- gaseous HfBr⁻, triplet, anion of: hafnium monobromide: ωB97X-D3(BJ) Hf-Br distance 2.609 Å